Calculations on hexagonal Ga2S3 with DD-RSH-CAM with spin-orbit coupling yield a calculated band gap of 3.51 eV. In experiments on Ga2S3 (Cc), the band gap is 3.2 eV.
With HSE, we obtain for cubic La3GdO (Pm-3m) a calculated band gap of 0.00 eV.
Calculations on tetragonal Ni5Pt4 (I4/mmm) with r²SCAN yield a calculated band gap of 0.00 eV.
With r²SCAN, we obtain for monoclinic Li5TaO5 (C2/m) a calculated band gap of 4.32 eV.
With HSE, we obtain for tetragonal Li2HgSnSe4 (I-42m) a calculated band gap of 1.78 eV. When Li2HgSnSe4 (Pmn21) is measured, the band gap is 1.93 eV (single crystal).
Calculations on monoclinic BaMgCoN2 (C2/m) with HSE yield a calculated band gap of 1.50 eV.
With r²SCAN, we obtain for orthorhombic Gd2OSe2 (Pnma) a calculated band gap of 1.98 eV.
With DD-r²SCANH with spin-orbit coupling, we obtain for tetragonal Ba3SiO5 (I4/mcm) a calculated band gap of 6.24 eV.
With HSE, we obtain for monoclinic CaBi4O9 (P2/c) a calculated band gap of 2.46 eV.
Calculations on cubic ordered In0.75Al0.25Sb (P-43m) with HSE yield a calculated band gap of 0.78 eV.
Calculations on rhombohedral HgCd2O3 (R-3m) with HSE yield a calculated band gap of 1.36 eV.
With DD-RSH-CAM with spin-orbit coupling, we obtain for Ruddlesden–Popper Li2SrNb2O7 (Cmcm) a calculated band gap of 4.26 eV.
Calculations on tetragonal CuHg2GaS4 (I-4) with HSE yield a calculated band gap of 0.98 eV.
With HSE, we obtain for tetragonal MgGa2Te4 (I-4) a calculated band gap of 2.17 eV.
With DD-RSH-CAM with spin-orbit coupling, we obtain for defect chalcopyrite ZnGa2S4 a calculated band gap of 4.11 eV.
Calculations on tetragonal ordered BeSn0.5Si0.5Sb2 (I-4) with HSE yield a calculated band gap of 0.53 eV.
Calculations on tetragonal Cu4Zn3Ga2 (P4/mmm) with r²SCAN yield a calculated band gap of 0.00 eV.
With DD-r²SCANH with spin-orbit coupling, we obtain for rhombohedral LaBiO3 (R3c) a calculated band gap of 4.52 eV.
Calculations on orthorhombic ZnAlPS (Pmn21) with HSE yield a calculated band gap of 2.96 eV.
Calculations on tetragonal AgGaSnSe4 (I-4) with HSE yield a calculated band gap of 1.86 eV. Measurements on AgGaSnSe4 (tetragonal) find a band gap of 1.7 eV.
Calculations on orthorhombic RbSeO2F (Pnma) with PBE0 yield a calculated band gap of 5.99 eV.
Calculations on monoclinic Ag2HgGeTe2S2 (C2) with r²SCAN yield a calculated band gap of 0.29 eV.
With r²SCAN, we obtain for tetragonal BaLa8Co4 (I4/m) a calculated band gap of 0.00 eV.
Calculations on orthorhombic ScSbTe (Pnma) with HSE yield a calculated band gap of 0.29 eV.